Task: estimate the r²SCAN result for La2Pd3Ga4Sn (space group P-4m2, tetragonal).
Answer: volume 20.4 Å^3/atom

Task: estimate the r²SCAN result for YScIrZn (space group F-43m).
Answer: volume 19.2 Å^3/atom